Relaxed structures from a DFT study of Bi on B's site in free-standing monolayer h-BN

They can include metastable forms and reference structures, such as a clean host or a free molecule. Learned potentials proposed many of the starting structures, and made any amorphous part.

A slab (B80BiN81, charge +1, net moment 1 μB), relaxed in HSE06:
162
Lattice="22.4557 0 0 -11.2278 19.4472 0 0 0 16" pbc="T T F"
B 9.98 0.002 6.835
B 12.477 0 6.837
N -1.248 7.919 6.838
N 1.247 7.919 6.835
N 3.743 7.922 6.843
B -4.992 8.643 6.845
B -2.495 8.641 6.826
B -0.002 8.64 6.816
B 2.495 8.642 6.82
B 4.992 8.643 6.835
N -4.991 10.083 6.825
N -2.496 10.082 6.797
N -0.001 10.081 6.786
N 2.495 10.082 6.792
N 4.991 10.083 6.817
B -6.238 10.803 6.846
B -3.745 10.803 6.805
B -1.249 10.803 6.782
B 1.248 10.802 6.78
B 3.742 10.803 6.798
B 6.239 10.805 6.839
N -3.745 12.244 6.798
N -1.249 12.244 6.772
N 1.247 12.243 6.77
N 3.743 12.244 6.793
N 6.239 12.244 6.848
B -4.992 12.966 6.827
B -2.496 12.964 6.783
B -0.002 12.964 6.768
B 2.495 12.966 6.78
B 4.992 12.965 6.823
N -4.994 14.406 6.839
N -2.498 14.406 6.786
N -0.001 14.405 6.77
N 2.496 14.406 6.785
N 4.992 14.406 6.839
B -3.746 15.125 6.817
B -1.249 15.127 6.78
B 1.249 15.125 6.78
B 3.743 15.126 6.817
N -3.746 16.568 6.835
N -1.249 16.567 6.792
N 1.248 16.567 6.793
N 3.744 16.567 6.838
B -2.496 17.287 6.82
B -0.001 17.286 6.798
B 2.496 17.288 6.822
N -2.496 18.728 6.843
N 0 18.728 6.816
N 2.496 18.728 6.846
B 7.486 0.001 6.899
B 14.969 0 6.906
N 7.482 1.442 6.923
N 9.979 1.441 6.853
N 12.477 1.441 6.857
N 14.974 1.441 6.932
B 8.733 2.161 6.886
B 11.228 2.16 6.856
B 13.725 2.162 6.893
N 8.732 3.601 6.891
N 11.228 3.601 6.867
N 13.724 3.601 6.898
B 7.485 4.321 6.917
B 9.981 4.323 6.874
B 12.477 4.321 6.878
B 14.971 4.32 6.928
N -2.498 5.762 6.948
N 2.498 5.763 6.942
N 4.99 5.759 6.924
N 7.485 5.762 6.891
N 9.98 5.762 6.872
N 12.476 5.762 6.877
N 14.971 5.761 6.902
N 17.466 5.758 6.936
B -1.25 6.481 6.909
B 1.249 6.48 6.905
B 3.744 6.482 6.899
B 6.238 6.482 6.887
B 8.734 6.482 6.874
B 11.227 6.482 6.873
B 13.723 6.483 6.882
B 16.219 6.48 6.898
B 18.71 6.481 6.91
N -3.744 7.921 6.853
N 6.238 7.922 6.854
N 8.733 7.923 6.868
N 11.228 7.923 6.877
N 13.723 7.923 6.875
N 16.218 7.921 6.865
B 7.485 8.643 6.857
B 9.981 8.645 6.879
B 12.476 8.643 6.882
B 14.969 8.642 6.866
N 7.486 10.085 6.858
N 9.981 10.085 6.9
N 12.475 10.085 6.903
N 14.969 10.084 6.866
B 8.735 10.806 6.894
B 11.227 10.805 6.929
B 13.721 10.807 6.899
N -6.24 12.244 6.854
N 8.735 12.247 6.934
N 13.72 12.247 6.937
B 7.485 12.964 6.908
B 14.968 12.963 6.911
N -7.487 14.403 6.95
B -6.24 15.124 6.91
B 6.239 15.127 6.913
B -4.992 17.289 6.906
B 4.992 17.287 6.913
N -4.988 18.729 6.942
N 4.988 18.728 6.95
B 6.236 2.163 7.004
B 16.222 2.16 7.016
N 6.238 3.601 6.98
N 16.219 3.6 6.993
B 4.991 4.319 7.004
B 17.466 4.319 7.016
N 0 5.759 6.957
N 11.228 12.246 6.995
B 9.982 12.969 7.018
B 12.474 12.967 7.018
N 7.486 14.403 6.951
N -6.24 16.567 6.958
N 6.238 16.566 6.966
B 5.001 0.002 7.078
B 17.456 0.001 7.09
N 4.989 1.443 7.123
N 17.467 1.442 7.136
N 3.744 3.599 7.123
N 18.713 3.598 7.133
B -0.002 4.326 7.117
B 2.502 4.33 7.077
B 19.955 4.327 7.083
N 9.982 14.406 7.138
N 12.472 14.407 7.135
B 8.73 15.117 7.091
B 13.725 15.118 7.085
B -7.482 17.282 7.119
B 7.477 17.282 7.135
N -1.258 3.617 7.198
N 1.258 3.618 7.195
N -8.724 16.549 7.201
N 8.721 16.548 7.218
N -7.465 18.728 7.197
N 7.464 18.726 7.218
B 3.741 2.16 7.263
B 18.714 2.158 7.276
B 11.226 15.128 7.278
N 2.508 1.448 7.547
N 19.949 1.446 7.567
B -1.261 2.22 7.568
B 1.263 2.221 7.56
N 11.227 16.554 7.57
B -9.935 17.245 7.572
B 9.929 17.246 7.595
B -8.673 19.43 7.562
B 8.672 19.423 7.594
N 0.003 1.666 7.944
N -9.783 18.617 7.948
N 9.779 18.611 7.984
Bi 0.006 0.004 9.232
